First-principles data

When Sr2P4O12·6H2O in P-1, no. 2 is calculated with r2SCAN+rVV10, the magnetization M is 0.00 Bohr magnetons per atom. We ran DFT (r2SCAN) on Zn2AsI in I-42d, no. 122 and found that its magnetization M is 0.00 Bohr magnetons per atom. We ran DFT (r2SCAN) on Y3Ag in Pnma and found that its magnetization M is 0.00 Bohr magnetons per atom. We ran DFT (r2SCAN) on SrCa(CO3)2 in Pmc21 and found that its magnetization M is 0.00 Bohr magnetons per atom. We ran DFT (r2SCAN) on KInSe2 in I4/mcm, no. 140 and found that its magnetization M is 0.00 Bohr magnetons per atom. We ran DFT (r2SCAN) on CaCo2H6 in P6/mmm, no. 191 and found that its magnetization M is 0.28 Bohr magnetons per atom. We ran DFT (r2SCAN) on Ti2FeRh5B2 in P4/mbm, no. 127 (remark: the magnetic order is undecided) and found that its magnetization M is 0.37 Bohr magnetons per atom. Experimentally, Ti2FeRh5B2 (P4/mbm) has a saturation moment per atom of 0.23 μB (5 K, at 7 T). We ran DFT (r2SCAN) on NdErFe17 in R3m, no. 160 (remark: 4f moments left out) and found that its magnetization M is 2.27 Bohr magnetons per atom. When LiCaGe2 in Pnma, no. 62 is calculated with DFT (r2SCAN), the magnetization M is 0.00 Bohr magnetons per atom. We ran r2SCAN+rVV10 on YAlSe3 in Pm, no. 6 and found that its magnetization M is 0.00 Bohr magnetons per atom. We ran DFT-PBEsol on Ag2Au3 in P4/m and found that its magnetization M is 0.00 Bohr magnetons per atom. When Y4Co4Ga in C2/m, no. 12 is calculated with DFT (r2SCAN) (remark: the magnetic order is undecided), the magnetization M is 0.37 Bohr magnetons per atom.